Calculated properties

Crystal	Symmetry	Theory	SR exact-exchange weight from optimal tuning [%]	Second central moment of the Wannier function used in the tuning procedure [Å²]
triclinic Hf3O12Sr4Ti	P-1, no. 2	an optimally tuned hybrid (PBE-based)	27.3	1.25
Li2InAlTe4	C2	an optimally tuned hybrid (PBE-based)	35.8	2.84
tetragonal O4PbZr	I41/a, no. 88	an optimally tuned hybrid (PBE-based)	19.7	1.49
rhombohedral Li2MgN2Zn	R3m, no. 160	an optimally tuned hybrid (PBE-based)	24.1	1.61
RbScO2	P63/mmc	an optimally tuned hybrid (PBE-based)	25.8	1.37
monoclinic Ba2O3Zn	C2/c, no. 15	an optimally tuned hybrid (PBE-based)	23.7	1.58
LiZnP	F-43m	an optimally tuned hybrid (PBE-based)	23.1	3.63
rhombohedral AlSbTeZn	R3m, no. 160	an optimally tuned hybrid (PBE-based)	28.8	3.87